Calculated properties

formula & symmetry & case & functional & result \\
\hline
Re2MoO9 & Cmmm & neutral Mo-on-Re antisite, 24-atom cell & DFT-PBE & average nearest-neighbor outward relaxation at the defect site 0.015 Å; maximum atomic displacement in the host lattice 0.019 Å \\
(11-20)-oriented PbGeCSi surface & R3m & 3.8 Å thick film & DFT (LDA) & calculated smallest direct gap 0.796 eV \\